First-principles data

magnesium orthogermanate in Fd-3m, cubic, -1% biaxial strain in the (110) plane by GLLB-SC → calculated direct gap Eg,dir 6.098 eV [experiment: Mg2GeO4 (spinel, Fd-3m): optical gap 5.1 eV (film, spectroscopic ellipsometry)]
Cu3In in Pm-3m, cubic by DFT (PBEsol) → elastic modulus C44 69.40 GPa, Hill-averaged Poisson ratio 0.355, polycrystalline longitudinal sound velocity 4.511 km/s, shear sound speed (polycrystalline) 2.139 km/s, Debye temperature derived from elastic moduli 299.6 K